Calculated properties

## Sn3SbI5Cl4 (space group P-1, triclinic), (001) facet
r²SCAN+rVV10 results
semilocal ionisation energy: 6.10 eV
semilocal electron affinity: 3.61 eV

## low-temperature phase MnBi, (11-22) facet, slab: large
RPBE results
adsorption energy of H by RPBE: 0.26 eV
adsorption energy of S by RPBE: -0.73 eV
adsorption energy of H less that of S by RPBE: 1.00 eV

## La3Ir3O11 (space group Pn-3), neutral O vacancy, O-rich
r2SCAN meta-GGA results
formation energy: 2.77 eV

## NbVO5 (space group P4/n, tetragonal)
r2SCAN meta-GGA results
mean surface energy of the equilibrium shape: 0.55 J/m²
share of the equilibrium shape on its main form of face: 43 %
flatness of the equilibrium shape: 2.06
elongation of the equilibrium shape: 1
sphericity of the equilibrium shape: 0.84
formation energy of a 5 nm particle: -2.646 eV per atom

## Cu16SiB15NSe31 (space group P1, triclinic)
r²SCANh results
volume: 16.7 Å³/atom

## NbCr4N (space group P4/nmm, tetragonal)
r2SCAN meta-GGA results
magnetic moment: 0.00 μB/atom

## Mg2CdF6 (space group Pbcn), (311) surface
r²SCAN+rVV10 results
ionization potential: 8.51 eV

## Y3SiTe2 (space group C2/m, monoclinic)
r2SCAN meta-GGA results
bulk modulus: 64 GPa

## MgSi30As34 (space group C2/m, monoclinic)
a learned potential, on slabs that it relaxed and DFT didn't results
mean surface energy of the equilibrium shape, from slabs that a learned potential relaxed and DFT didn't: 0.41 J/m²
share of the equilibrium shape on its main form of face, from slabs that a learned potential relaxed and DFT didn't: 34 %
flatness of the equilibrium shape, from slabs that a learned potential relaxed and DFT didn't: 1.82
elongation of the equilibrium shape, from slabs that a learned potential relaxed and DFT didn't: 2.55
sphericity of the equilibrium shape, from slabs that a learned potential relaxed and DFT didn't: 0.69

## Cs2Cu3InTe4 (space group C2/c)
r²SCAN+rVV10 results
formation energy: -0.58 eV/atom

## K2SrAl4Si4 (space group I4/mmm, tetragonal)
r2SCAN meta-GGA results
density: 2.54 g/cm³
energy above competing phases: 38 meV/atom
cohesive energy: 3.53 eV/atom
states at Fermi level: 0.22 per eV per atom

## Tl4Cu3CdF12 (space group Im-3, cubic)
HSE06 hybrid DFT results
computed band gap: 3.26 eV